Calculated properties

reaction Rh(acac)(cod)* → Rh(acac)* + cod* on Rh(211) precovered with 5.6 CH3 per nm², 1.78 nm² cell, acac: acetylacetonate, cod: 1,5-cyclooctadiene by rev-vdW-DF2 (remark: the layer rearranges into a higher form than its reference, and a lower one may exist; a lower path may have been missed; DFT didn't follow the whole path) -> Rh-C bond length in the transition state (breaking bond) 2.37 Å, modulus of the imaginary harmonic frequency of the transition structure on a rigid slab 89 1/cm, q_ads(TS), net Bader charge -0.08 e, ZPVE correction to the forward barrier height 0.04 eV